{"formula": "NbMo3N4", "sg": "P-6m2", "xc": "MACE-MPA-0 (machine-learned potential)", "wavenumber of the lowest-lying optical phonon at the Brillouin zone centre (negative if imaginary) [cm⁻¹]": 96.00}